Calculated properties

According to TASK, hexagonal SrNiO3 (P63/mmc) (at 9 GPa) has an electron band mass of 1.40 m_e. According to PBEsol, Mg2LaTaO6 (R-3) (uniaxially strained by +3% along [11-20], zero transverse strain) has an electron band mass of 0.86 m_e. At the HLE17 level, HgCd3SeTe3 (Cm) shows an electron band mass of 0.08 m_e. At the GAM level, SnSc2Se2Te2 (Imm2) shows an electron band mass of 0.56 m_e.